Simulation summary

monoclinic RbCN in Cc, No. 9, at 0.5 GPa by PBEsol -> shear modulus (Hill average) 4.51 GPa, Young's modulus (Hill average) 12.40 GPa, Poisson's ratio (Hill average) 0.374, longitudinal speed of sound in a polycrystal 3.012 km/s, transverse speed of sound in a polycrystal 1.350 km/s
H5NCl2 in Imm2 by HSE06+D3 -> longest distance from N to its first shell of neighbours 1.032 Å
HgBe3S3Te in P3m1, No. 156 by HSE06 -> calculated smallest direct gap 1.327 eV
Sc6AsN5 in P31m, +1% biaxial strain in the (0001) plane by r2SCAN -> calculated band gap 2.1 eV
Mg3SSe2 in P3m1, No. 156 by r2SCAN -> energy of formation -1.5 eV per atom
Mn3NbZn8 in P3m1, No. 156, at 5 GPa by PBEsol -> density of states within about 0.4 eV of the Fermi level 0.550 states/eV per atom, spin polarisation near the Fermi level -41.92 %, largest spin moment on one atom 3.296 μB
BeCuGaSe3 in Cc, No. 9, -1% biaxial strain in the (001) plane by MACE-MPA-0 (machine-learned potential) -> energy relative to the unstrained cell 1.786 meV/atom, mean in-plane stress, positive in tension -1.391 GPa
Hf5Bi4 in I4/m, No. 87 by MACE-MPA-0 (machine-learned potential) -> lowest optical phonon at the zone centre (negative if imaginary) 42.49 cm⁻¹
Mo3RuIrPt in Amm2, No. 38, at 12 GPa by PBEsol -> density of states within about 0.4 eV of the Fermi level 0.743 states/eV per atom
B2NP in Pmn21, No. 31 by WC -> calculated band gap 0.2 eV
Cs2KMoCl6 in Fm-3m, No. 225 by PBEsol+DMFT -> largest lasting moment of a d shell in the paramagnet 2.825 μB, largest instantaneous moment of a d shell 3.007 μB
Hg3Zn3Se4Te2 in P3m1, No. 156, -4.5% uniaxial strain along [0001], other dimensions held by MACE-MPA-0+D3(BJ) (machine-learned potential) -> energy relative to the unstrained cell 15.27 meV/atom, uniaxial stress, positive in tension -3.940 GPa
V2CoNi3 in P4/mmm, No. 123 by PBEsol -> transverse speed of sound in a polycrystal 3.447 km/s, elastic Debye temperature 514.8 K
BiMoN3 in Ama2, No. 40, -2% uniaxial strain along [100] by HSE06 -> calculated band gap 1.3 eV
AgSnBi in P4/nmm, No. 129 by HSE06 -> calculated band gap 0.0 eV
K2SrSb2O7 in I4/mmm, No. 139 by optB88-vdW -> elastic constant C44 31.51 GPa, Poisson's ratio (Hill average) 0.255, longitudinal speed of sound in a polycrystal 5.694 km/s, transverse speed of sound in a polycrystal 3.268 km/s, elastic Debye temperature 438.7 K
NpSi2 (neptunium disilicide) in C2/c, No. 15 by LDA -> calculated band gap 0.0 eV
Ba6SnO8 in Fm-3m, No. 225, -3% biaxial strain in the (001) plane by rigid-ion Morse (force field) -> volume 20 Å³ per atom
TiSn2S6 in R-3 by rVV10 -> bulk modulus 37 GPa
C6H11NO5 in P1, +1.5% uniaxial strain along [010], other dimensions held by DD-r²SCANH -> calculated smallest direct gap 9.400 eV
Nb5Re2 in R-3m by PET-OMat-S (machine-learned potential) -> volume 17 Å³ per atom
Sr2MnReO6 in Fm-3m, No. 225 by LAK (remark: doubtful) -> net moment 0.3 μB per atom [experimental value: Sr2MnReO6 (double perovskite, P21/c): saturation moment per atom = 0.28 μB (4.2 K, at 5 T)]
La4FeAg2 in C2/m, No. 12, at 6 GPa by HSEsol+SOC -> density of states within about 0.2 eV of the Fermi level 0.615 states/eV per atom
Hf4AuIn3 in I4/mmm, No. 139 by BEEF-vdW -> energy of formation -0.2 eV per atom
CaAuF5 in P-1, No. 2 by rVV10 (remark: doubtful) -> mean electron mass 3.71 electron masses
Sc2TeN in P4/mmm, No. 123 by HSE06 -> energy of formation -0.7 eV per atom
cubic BTO, -0.8% biaxial strain in the (001) plane by HSE06 -> calculated band gap 3.2 eV [experimental value: unstrained BaTiO3 (Pm-3m): band gap = 3.41 eV (thermal gap from high-temperature equilibrium conductivity (above 600 C), conductivity minimum vs PO2)]
Ga5NAs3Sb in R3m, No. 160 by BEEF-vdW -> volume 23 Å³ per atom
CrPt9Ag2 in P4/mmm, No. 123 by r2SCAN (remark: doubtful) -> lowest optical phonon at the zone centre (negative if imaginary) 51.05 cm⁻¹
ZrNi2Ge in P63/mmc, No. 194, +2.4% biaxial strain in the (0001) plane by PBEsol -> volume 14 Å³ per atom
NbIrSi in F-43m, No. 216 by PBEsol (remark: doubtful) -> mean electronic relative permittivity 21.41, long-wavelength refractive index (mean over directions) 4.627
AgC4N3 in Ima2, +0.8% biaxial strain in the (010) plane by r²SCAN+D3(BJ) -> longest distance from Ag to its first shell of neighbours 2.234 Å, strain normal to the (010) plane -1.617 %